Computed values

Task: estimate the r2SCAN+rVV10 result for GeSeSO8 [Cm, no. 8].
Answer: enthalpy of mixing ΔH_mix from the C2/m end members GeS2O8 and GeSe2O8 2.589 meV/atom